compound  space group  case  measured  theory  remark  result
C4H8Cl2N8Zn  P2_1/c  at a pressure of 1.5 GPa  -  r²SCAN+D3(BJ)  doubtful  hole eff. mass (directional harmonic avg.) 6.291 m0
KScIn2Br6  R3  -  -  PET-OMat-S (machine-learned potential)  -  formation energy from the elements -1.45 eV per atom
KAgGe2H6  Pm  -  -  HSE06  -  calculated smallest direct gap 3.150 eV; G_VRH 3.49 GPa; polycrystalline Young's modulus (Hill) 9.09 GPa; Poisson's ratio νH in the Hill approximation 0.303; longitudinal acoustic velocity (polycrystalline average) 2.167 km/s; transverse wave speed cT in a polycrystalline solid 1.152 km/s
Pd6NiGa  P4/mmm  -  -  PET-OMat-S (machine-learned potential)  -  atomic volume 14.7 Å^3/atom
Ba4CuAgSi6  Fmm2  -  -  r2SCAN  -  elastic-constant Debye temperature TD 328.0 K
NbMo3Se6Te2  P3m1  biaxially strained by +0.8% in the (0001) plane  -  rev-vdW-DF2  -  strain energy per atom 1.497 meV atom⁻¹; mean biaxial stress (tension positive) 1.453 GPa
Hf3NbC2N2  R3m  -  -  PET-OMat-S (machine-learned potential)  without LO-TO splitting  top zone-centre optical mode 642 cm⁻¹
Hf2TiSi2  C2/m  -  -  PBEsol  -  formation energy from the elements -0.74 eV per atom
CoNi  Pnma  -  -  r2SCAN  -  atomic volume 10.6 Å^3/atom
HfScCu2Si2  P2_1/m  biaxially strained by +1.2% in the (100) plane  -  PBEsol  -  atomic volume 15.3 Å^3/atom
La2Ti2HfZrPt4  C222  on the lattice of La2Sc2HfZrPt4  -  r2SCAN  -  electronic DOS in a window of about ±0.2 eV centered on the Fermi energy 0.809 states/eV per atom; G_VRH 35.50 GPa; polycrystalline Young's modulus (Hill) 95.20 GPa; Poisson's ratio νH in the Hill approximation 0.341; longitudinal acoustic velocity (polycrystalline average) 3.784 km/s; transverse wave speed cT in a polycrystalline solid 1.859 km/s
elemental sulfur  C2/c  +4.5% [010]/[001] shear strain  unstrained S (Fddd): band gap 2.6 eV (300 K)  r²SCAN+D3(BJ)  -  calculated bandgap energy 1.68 eV
CCl3F3Ge  C2/m  -  -  rVV10  -  atomic volume 21.1 Å^3/atom
AuBGeS4  I-4  lattice fixed to that of AgBGeS4  -  HSE06  -  calculated smallest direct gap 2.392 eV; hole eff. mass (directional harmonic avg.) 1.567 m0
TaHfW2  Fm-3m  lattice fixed to that of TaNbW2  -  r2SCAN  -  ⟨dNN⟩ 2.797 angstrom; average nearest-neighbor distance at the 8-coordinate Hf site 2.797 angstrom
HfSn4S4Se6  P3m1  biaxially strained by -1% in the (0001) plane  -  r²SCAN+D3(BJ)  -  calculated bandgap energy 0.75 eV
RuCo2CuAl4  R-3m  -  -  PBEsol+DMFT  -  highest long-lived on-site d-electron moment in the paramagnetic (PM) phase 0.315 μ_B; maximum short-time (τ = 0) d-shell moment 1.350 μ_B; m*/m_band 1.408
InGa3N2As2  Cmm2  -  -  OFR2  -  electronic DOS in a window of about ±0.2 eV centered on the Fermi energy 0.144 states/eV per atom
TiNi3AlGa  Pmm2  -  -  PBEsol  -  D_calc 7.267 g/cm³; ⟨dNN⟩ 2.489 angstrom; lattice parameter along the a axis 2.753 angstrom; unit-cell edge length b 2.926 angstrom; length of lattice vector c 9.097 angstrom; average nearest-neighbor distance at the 12-coordinate Ti site 2.683 angstrom
Ca2Ag2AlSn3  Cm  at a pressure of 0.5 GPa  -  r2SCAN  -  lattice parameter along the a axis 11.34 angstrom; unit-cell edge length b 4.622 angstrom; length of lattice vector c 7.214 angstrom; D_calc 5.972 g/cm³; ⟨dNN⟩ 2.888 angstrom; average nearest-neighbor distance at the 7-coordinate Al site 2.886 angstrom
NaAgCdSeS  P3m1  -  -  M06  -  calculated smallest direct gap 1.529 eV
Zr4NiSi4  C2/m  -  -  OFR2  doubtful: it includes the strain energy of another functional's geometry  formation energy from the elements -0.93 eV per atom
NaPbHfNbO6  F-43m  -  -  SevenNet-l3i5+D3(BJ) (machine-learned potential)  -  min. optical phonon freq. at Γ (imag. as negative) -139.0 cm⁻¹
Sc5SeS4  R-3m  -  -  PBEsol  -  min. optical phonon freq. at Γ (imag. as negative) 95.10 cm⁻¹
B35 iron monogermanide  -  uniaxial strain ε = +2.4% along [11-20]  unstrained FeGe (B20, P213): saturation moment per atom 0.5 μB (bulk, field-saturated helimagnet)  AM05  -  net magnetic moment μ 0.62 μB/atom
C5H4N2S2  P2_1/m  -  -  r²SCAN+D3(BJ)  -  D_calc 1.686 g/cm³; ⟨dNN⟩ 1.240 angstrom; lattice parameter along the a axis 6.311 angstrom; unit-cell edge length b 6.419 angstrom; length of lattice vector c 7.946 angstrom; angle β between the conventional lattice vectors a and c 107.1 °
La4IrSeS2  P2/m  -  -  r2SCAN  -  lattice parameter along the a axis 7.389 angstrom; unit-cell edge length b 4.170 angstrom; length of lattice vector c 7.473 angstrom; D_calc 6.842 g/cm³; ⟨dNN⟩ 2.929 angstrom; angle β between the conventional lattice vectors a and c 110.1 °
MgBe2S3  Cc  -  -  HSE06  -  lattice parameter along the a axis 6.243 angstrom; unit-cell edge length b 10.95 angstrom; length of lattice vector c 6.181 angstrom; D_calc 2.293 g/cm³; ⟨dNN⟩ 2.153 angstrom; angle β between the conventional lattice vectors a and c 108.3 °
Cu2CoSe3  Pmmn  -  -  SCAN  -  calculated bandgap energy 0.00 eV
InGa4N2As3  R3m  uniaxial strain ε = +2.4% along [11-20]  -  PBEsol  -  strain energy per atom 2.542 meV atom⁻¹; stress along the uniaxial loading direction (positive for tension) 1.596 GPa
AlGaIn6N6As2  Cm  -  -  SG4  -  electronic DOS in a window of about ±0.4 eV centered on the Fermi energy 0.094 states/eV per atom
LuScRh2Te2  P-4m2  -  -  PET-OMat-S (machine-learned potential)  -  formation energy from the elements -1.05 eV per atom